DFT results

Task: estimate the r²SCAN result for an In atom (bonded to 6 O; 3.61 Å from the defect) at an O vacancy (charge +2; the missing O was bonded to 2 Ga and 2 Zn; nearest metals Ga at 2.1 Å, Zn at 2.2 Å, Zn at 2.3 Å, Ga at 2.3 Å and In at 3.4 Å) in amorphous InGaZnO4 (cooled at 3 K/ps) (remark: such values missed their lab check, which had only other elements; a learned potential made the glass; the sign means little, as η is near 1).
Answer: quadrupole coupling C_Q of ¹¹⁵In 216 MHz and field-gradient asymmetry η 0.99

Task: estimate the r²SCAN result for an In atom (bonded to 5 O; to 6 O without the defect; 2.63 Å from the defect) at an O vacancy (charge +2; the missing O was bonded to 2 In and 2 Ga; nearest metals Ga at 2.2 Å, In at 2.6 Å, In at 2.7 Å, Ga at 2.7 Å and Ga at 3.4 Å) in amorphous InGaO_x (In/Ga = 2/1) (remark: such values missed their lab check, which had only other elements; a learned potential made the glass).
Answer: quadrupole coupling C_Q of ¹¹⁵In 211 MHz and field-gradient asymmetry η 0.50

Q: What does LAK on r2SCAN geometries give for an In atom (bonded to 5 O; 3.83 Å from the defect) at an O vacancy holding two H (charge 0; as two H on metals; the missing O was bonded to 1 In and 2 Ga; nearest metals Ga at 1.9 Å, Ga at 2.0 Å, In at 2.3 Å, In at 3.2 Å and Ga at 3.2 Å) in amorphous InGaO_x (In/Ga = 3/1) (remark: such values missed their lab check, which had only other elements; a learned potential made the glass)?
A: The quadrupole coupling C_Q of ¹¹⁵In is 247 MHz.

Task: estimate the LAK on r2SCAN geometries result for an In atom (bonded to 5 O at 2.06 to 2.24 Å) in a-InGaZnO (In:Ga:Zn = 2:1:1) (pristine, quenched model 7) (remark: such values missed their lab check, which had only other elements; a learned potential made the glass).
Answer: quadrupole coupling C_Q of ¹¹⁵In 148 MHz

Q: What does LAK on r2SCAN geometries give for an In atom (bonded to 5 O; 3.14 Å from the defect) at an O vacancy (charge 0; the missing O was bonded to 2 In and 1 Ga; nearest metals Ga at 1.6 Å, In at 1.8 Å, In at 1.9 Å, In at 3.1 Å and Ga at 3.3 Å) in a-InGaZnO (In:Ga:Zn = 4:2:3) (remark: such values missed their lab check, which had only other elements; a learned potential made the glass)?
A: The quadrupole coupling C_Q of ¹¹⁵In is 203 MHz.

Q: What does r²SCAN give for an In atom (bonded to 4 O; to 5 O without the defect; 2.49 Å from the defect) at an O vacancy (charge +2; the missing O was bonded to 4 In; nearest metals In at 2.1 Å, In at 2.4 Å, In at 2.5 Å, In at 2.6 Å and Zn at 3.7 Å) in a-InGaZnO (In:Ga:Zn = 5:1:3) (remark: such values missed their lab check, which had only other elements; a learned potential made the glass)?
A: The quadrupole coupling C_Q of ¹¹⁵In is 308 MHz and the field-gradient asymmetry η is 0.45.

Q: What does LAK on r2SCAN geometries give for an In atom (with a share of the trapped electrons; neighbours O at 2.15, 2.15, 2.28, 2.40 and 2.59 Å; nearest metal In at 2.90 Å; 2.73 Å from the defect) at interstitial H (charge -1; as a hydroxyl; nearest metals In at 2.6 Å, In at 2.6 Å, In at 2.7 Å, Ga at 2.8 Å and In at 2.8 Å) in a-InGaZnO (In:Ga:Zn = 2:2:1) (remark: such values missed their lab check, which had only other elements; a learned potential made the glass; it may ionize in a larger cell; metals trap two of the electrons, and in HSE06 such forms are almost never as stable as charge +1)?
A: The quadrupole coupling C_Q of ¹¹⁵In is 311 MHz and the field-gradient asymmetry η is 0.12.

Task: estimate the r²SCAN result for an In atom (bonded to 5 O; 3.59 Å from the defect) at an O vacancy (charge 0; the missing O was bonded to 2 In and 1 Ga; nearest metals Ga at 1.8 Å, In at 2.1 Å, In at 2.6 Å, In at 3.1 Å and In at 3.2 Å) in a-InGaZnO (In:Ga:Zn = 10:1:1) (remark: such values missed their lab check, which had only other elements; a learned potential made the glass; it may ionize in a larger cell; the sign means little, as η is near 1).
Answer: quadrupole coupling C_Q of ¹¹⁵In -133 MHz and field-gradient asymmetry η 1

Task: estimate the r²SCAN result for an In atom (bonded to 5 O; to 6 O without the defect; 2.49 Å from the defect) at an O vacancy (charge 0; the missing O was bonded to 4 In; nearest metals In at 1.7 Å, In at 2.1 Å, In at 2.5 Å, In at 2.6 Å and Ga at 3.8 Å) in amorphous InGaO_x (In/Ga = 1/1) (remark: such values missed their lab check, which had only other elements; a learned potential made the glass; includes a lasting rearrangement of the glass).
Answer: quadrupole coupling C_Q of ¹¹⁵In 211 MHz and field-gradient asymmetry η 0.78

Task: estimate the r²SCAN result for an In atom (bonded to 6 O; 2.93 Å from the defect) at interstitial H (charge -1; as H on metal; nearest metals In at 1.8 Å, In at 2.5 Å, In at 2.9 Å, In at 3.2 Å and Zn at 3.3 Å) in a-InGaZnO (In:Ga:Zn = 2:1:3) (remark: such values missed their lab check, which had only other elements; a learned potential made the glass; usually not the lowest form at this charge).
Answer: quadrupole coupling C_Q of ¹¹⁵In -99 MHz and field-gradient asymmetry η 0.54

Task: estimate the HSE06 on r2SCAN geometries result for an In atom (bonded to 6 O; 3.95 Å from the defect) at interstitial H (charge -1; as H on metal; nearest metals In at 1.9 Å, Zn at 2.0 Å, In at 2.0 Å, Ga at 3.2 Å and In at 3.5 Å) in a-InGaZnO (In:Ga:Zn = 4:1:1) (remark: such values missed their lab check, which had only other elements; a learned potential made the glass; usually not the lowest form at this charge).
Answer: quadrupole coupling C_Q of ¹¹⁵In 182 MHz

Task: estimate the HSE06 on r2SCAN geometries result for an In atom (bonded to 5 O; 2.73 Å from the defect) at interstitial H (charge +1; as a hydroxyl; nearest metals Zn at 2.4 Å, In at 2.5 Å, Zn at 2.6 Å, In at 2.6 Å and In at 2.7 Å) in amorphous InZnO_x (In/Zn = 1/1) (remark: such values missed their lab check, which had only other elements; a learned potential made the glass).
Answer: quadrupole coupling C_Q of ¹¹⁵In 188 MHz

Task: estimate the LAK on r2SCAN geometries result for an In atom (bonded to 5 O; 3.89 Å from the defect) at an O vacancy holding one H (charge +1; as H on metal; the missing O was bonded to 3 In and 1 Zn; nearest metals Zn at 1.8 Å, In at 2.1 Å, In at 2.3 Å, In at 2.6 Å and In at 3.4 Å) in amorphous In-Zn oxide (In:Zn = 2:1) (remark: such values missed their lab check, which had only other elements; a learned potential made the glass).
Answer: quadrupole coupling C_Q of ¹¹⁵In -180 MHz

Task: estimate the LAK on r2SCAN geometries result for an In atom (bonded to 5 O at 2.09 to 2.23 Å) in a-InGaZnO (In:Ga:Zn = 1:3:2) (pristine, quenched model 3) (remark: such values missed their lab check, which had only other elements; a learned potential made the glass).
Answer: quadrupole coupling C_Q of ¹¹⁵In -118 MHz

Task: estimate the r2SCAN with semicore states result for an In atom (bonded to 6 O at 2.07 to 2.52 Å) in a-InGaZnO (In:Ga:Zn = 1:2:1) (pristine, quenched model 2) (remark: such values missed their lab check, which had only other elements; a learned potential made the glass).
Answer: quadrupole coupling C_Q of ¹¹⁵In -237 MHz

Task: estimate the LAK on r2SCAN geometries result for an In atom (bonded to 5 O; 3.11 Å from the defect) at interstitial H (charge +1; as a hydroxyl; nearest metals Zn at 2.4 Å, In at 2.6 Å, Ga at 2.7 Å, In at 3.1 Å and In at 3.1 Å) in a-InGaZnO (In:Ga:Zn = 3:1:1) (remark: such values missed their lab check, which had only other elements; a learned potential made the glass).
Answer: quadrupole coupling C_Q of ¹¹⁵In 279 MHz